Simulation summary

Calculations on the gas-phase reaction FeCp2 + HF → FeCpF + CpH with transition-state theory on r2SCAN-D4//PBE0-D3(BJ) (remark: not checked against measurements; the program warned about an electronic state; the products need a change of spin; the barrier from the reactants' complex may be much higher) yield a log10(k_obs/s⁻¹) under pseudo-first-order conditions, 100 Pa co-reactant, 200 °C of -12.1.